Calculated properties

formula, symmetry, case, functional, E_surf [J m⁻²], experiment
Co(111) surface, No. 227, 5.6-Å-thick slab, DFT-PBE, 2.40, "Co (Fm-3m): mean surface energy = 2.282 J/m² (high temperature, near melting point)"